Calculated properties

Experimentally, WO3 (P21/c) has an electron affinity of 6.4 eV. According to hybrid DFT (HSE06), tetragonal WO$_{3}$ (102) (P4/ncc, tetragonal) (outermost layer O, subsurface O and W, from the bulk band edges) has an electron affinity of 7.54 eV.

According to hybrid DFT (HSE06), Hg$_{3}$ZnS$_{4}$ (110) (P-43m, cubic) (outermost layer HgZnS$_{2}$, subsurface S, from the bulk band edges) has an electron affinity of 5.19 eV.

At the DFT (r2SCAN) level, BaCaGaF$_{7}$ (111) (P2/c, monoclinic) (outermost layer 4 F, subsurface 3 F, from the bulk band edges) shows an electron affinity of 1.67 eV.

At the hybrid DFT (HSE06) level, the (110) surface of Cu2HgSiTe2Se2 (C2) (ending in half a plane of Hg over Te, from the bulk band edges) shows an electron affinity of 4.15 eV.

According to DFT (r2SCAN), the (010) surface plane of Lu$_{2}$O$_{2}$(O$_{2}$) (C2/m, monoclinic) (outermost layer LuO$_{2}$, subsurface LuO$_{2}$, from the bulk band edges) has an electron affinity of 0.55 eV.

According to r2SCAN+U, the (01-1) surface plane of rhodonite (CaMn$_{4}$Si$_{5}$O$_{15}$) (outermost layer half a plane of O, subsurface Mn (out of MnO), O (out of MnO), half a plane of O and Si, from the bulk band edges) has an electron affinity of 2.56 eV.

Experimentally, TlI (Cmcm) has an electron affinity of 3 eV (p-type). At the hybrid DFT (HSE06) level, the (111) surface of TlI (Cmcm) (ending in Tl over I, from the bulk band edges) shows an electron affinity of 3.13 eV.

At the r2SCAN+rVV10 level, the (0001) surface of Ge4Sb2Te7 (R-3m) (ending in Te over Sb, from the bulk band edges) shows an electron affinity of 4.13 eV.

At the hybrid DFT (HSE06) level, Mg$_{4}$MnTe$_{4}$Se (110) (I-4, tetragonal) (outermost layer half a plane of Mg, subsurface Te, from the bulk band edges) shows an electron affinity of 3.13 eV.

At the hybrid DFT (HSE06) level, KSrPS$_{4}$ (010) (Pnma, orthorhombic) (outermost layer half a plane of S, subsurface KSrPS$_{2}$, from the bulk band edges) shows an electron affinity of 2.71 eV.

At the hybrid DFT (HSE06) level, the (111) surface of cubic Ag2O (Pn-3m) (ending in O over 4 Ag, from the bulk band edges) shows an electron affinity of 4.53 eV.

According to DFT (r2SCAN), cubic Sc$_{2}$O$_{3}$ (110) (outermost layer Sc, subsurface 3 O, from the bulk band edges) has an electron affinity of 1.32 eV.

At the hybrid DFT (HSE06) level, the (010) surface of C10H12Co2N2O10 (P21/c) (ending in half a plane of H over half a plane of CN, half a plane of CH, half a plane of CH, H, half a plane of CN, H, C, O, O, half a plane of H and C, from the bulk band edges) shows an electron affinity of 2.95 eV.

At the hybrid DFT (HSE06) level, NaYO$_{2}$ (001) (C2/c, monoclinic) (outermost layer O, subsurface NaY, from the bulk band edges) shows an electron affinity of -0.42 eV.

According to r2SCAN+rVV10, Ba(OH)$_{2}$·H$_{2}$O (110) (Pmc2$_{1}$, orthorhombic) (outermost layer H (out of OH), subsurface O (out of OH), OH and BaH, from the bulk band edges) has an electron affinity of 0.86 eV.

At the DFT (r2SCAN) level, the (010) surface plane of matteuccite (NaHSO$_{4}$·H$_{2}$O) (outermost layer O (out of HO), subsurface H (out of HO) and H, from the bulk band edges) shows an electron affinity of 1.59 eV.